DFT results

amorphous InGaZnO4 (cooled at 270 K/ps), Zn atom (bonded to 4 O; 3.84 Å from the defect) at interstitial H (charge -1; as a hydroxyl; nearest metals Ga at 2.5 Å, In at 2.7 Å, Zn at 3.0 Å, In at 3.4 Å and In at 3.5 Å) by r2SCAN (remark: such values missed their lab check; a learned potential made the glass; it may ionize in a larger cell; metals trap two of the electrons, and in HSE06 such forms are almost never as stable as charge +1) -> zinc-67 quadrupolar coupling C_Q -22.1 MHz, electric-field-gradient (EFG) asymmetry η 0.87